DyMn₂O₆ (space group P-31m) by r2SCAN meta-GGA => density 6.10 g/cm³, energy above competing phases 61 meV/atom, states at Fermi level 0.63 per eV per atom
Cu₂AlBS₄ (space group I-4) by r2SCAN meta-GGA => density 3.77 g/cm³, energy above competing phases 12 meV/atom, cohesive energy 4.37 eV/atom
Ba₃B₂S₆ (space group C2/c) by r2SCAN meta-GGA => density 3.52 g/cm³, energy above competing phases 3 meV/atom, cohesive energy 4.96 eV/atom
Hf₂V₂C₃ (space group C2/m) by r2SCAN meta-GGA => density 9.73 g/cm³, energy above competing phases 25 meV/atom, cohesive energy 7.26 eV/atom, states at Fermi level 0.37 per eV per atom